With r2SCAN, we obtain for ordered W0.5Mo0.5O3 (P21/c) a slope of Eg versus pressure of 146 meV/GPa, a calculated band gap volume deformation potential of -6.60 eV, a calculated direct band gap deformation potential ∂Eg,dir/∂ln V of -7.24 eV and an inverse volume compressibility of 45.2 GPa. With r2SCAN, we obtain for antiperovskite Mn3SnN an abs. cross section per particle volume (small sphere in water, 400–700 nm) of 17 μm²/μm³ and an abs. cross section per particle volume (small sphere in water, 700–1350 nm) of 5.4 μm²/μm³. With r2SCAN, we obtain for TiFe2Pt9 (P4/mmm) a bulk modulus B0 of 252 GPa. Calculations on EuGd(PO4)2 (I-4m2) with r2SCAN yield an electron band mass of 32.00 m_e.